{"formula": "CdSe0.375Te0.625", "sg": "P63mc", "case": "random alloy", "xc": "r2SCAN+rVV10", "mean atomic volume [A^3/atom]": 32}